Computed values

tetragonal hafnium diarsenide (HfAs₂) (P4/nmm) by r2SCAN → ħω_p (intraband, unscreened) 5.37 eV, smallest principal Drude plasma energy ħω_p 2.66 eV, lowest plasmon frequency 19.73 eV, solar-weighted absorptance of an optically thick sample 45 %, daylight transmittance of a 10 nm film 20 %, hyperbolic window width 0.21 eV
tetragonal AgZn₂BO₄ (I-42m) by HSE06 → theoretical smallest valence-to-conduction band separation at the same k-point 3.11 eV, theoretical band gap including spin-orbit coupling 2.10 eV
tetragonal La₂ZrPd₉ (P4/mmm) by r2SCAN → ħω_p (intraband, unscreened) 3.87 eV, lowest plasmon frequency 9.91 eV, solar-weighted absorptance of an optically thick sample 51 %, daylight transmittance of a 10 nm film 13 %, hyperbolic window width 0.00 eV, average interband dielectric loss factor ε″ over the 800–2500 nm band 5.9
hexagonal YV₆Sn₂Ge₄ (P6/mmm) by r2SCAN → principal component of the electric field gradient at the tin site -24.4 ×10²¹ V/m², Sn-site field-gradient asymmetry parameter 0.00